SevenNet-0 (machine-learned potential) predicts that W3Nb2 (I4/mmm) has a lowest zone-centre optic mode frequency (negative when imaginary) of 42.39 cm^-1. PBE+D3 gives GaAl2P2As (I-4m2) a lowest zone-centre optic mode frequency (negative when imaginary) of 92.70 cm^-1. GGA-PBEsol predicts that cubic perovskite CsCaF3 (Pm-3m) has a lowest zone-centre optic mode frequency (negative when imaginary) of 85.81 cm^-1, an average κL at 300 K of 2.408 W m⁻¹ K⁻¹ and an isotopically pure lattice thermal conductivity κ_pure at 300 K, averaged over x, y and z of 2.419 W m⁻¹ K⁻¹. DFT-LDA gives tetragonal RbLiO (P4/nmm) a lowest zone-centre optic mode frequency (negative when imaginary) of 74.41 cm^-1. GGA-PBEsol predicts that CsAu3S2 (P-3m1) has a lowest zone-centre optic mode frequency (negative when imaginary) of 41.26 cm^-1. MACE-MPA-0 (machine-learned potential) predicts that hexagonal Ti₂InGe (P6₃/mmc) has a lowest zone-centre optic mode frequency (negative when imaginary) of 62.54 cm^-1. PET-OMat-S (machine-learned potential) gives orthorhombic TiTaW₂ (Cmm2) a lowest zone-centre optic mode frequency (negative when imaginary) of 67.71 cm^-1. MACE-MPA-0 (machine-learned potential) predicts that TaSiC2 (P3m1) has a lowest zone-centre optic mode frequency (negative when imaginary) of 131.2 cm^-1. GGA-PBE predicts that ScYGaN3 (P3m1) has a lowest zone-centre optic mode frequency (negative when imaginary) of 100.7 cm^-1. GGA-PBEsol predicts that trigonal BaGaSnH (P3m1) (cell parameters taken from SrGaSnH) has a lowest zone-centre optic mode frequency (negative when imaginary) of 111.3 cm^-1. GGA-PBEsol predicts that tetragonal TaIr₂Al (P4/mmm) has a lowest zone-centre optic mode frequency (negative when imaginary) of 104.8 cm^-1, a c-axis ρe-ph at 300 K of 6.886 uOhm cm, an EPC constant λ of 0.439 and a mean free path le of conduction electrons at 300 K of 18.31 nm. GGA-PBE predicts that alpha-tin (Fd-3m) (biaxially strained by +1% in the (001) plane) has a lowest zone-centre optic mode frequency (negative when imaginary) of 179.2 cm^-1.